Crystal & Symmetry & System & Functional & Remark & Computed energy band gap [eV] \\
\hline
hexagonal Mo4SiC2P & P-6m2 & - & PBEsol & - & 0.00 \\
hexagonal Ti-Mg compound Ti4Mg3 & P6/mmm & on the lattice of Ti4Al3 & HSE06 & - & 0.00 \\
tetragonal rubidium cadmium phosphide RbCdP & P4/nmm & - & HSE06 & - & 1.09 \\
trigonal In3Al3Sb2As4 & P3m1 & -3% biaxial strain in the (11-20) plane & LDA & doubtful: the gap is so narrow that the bands may be crossed or inverted & 0.06 \\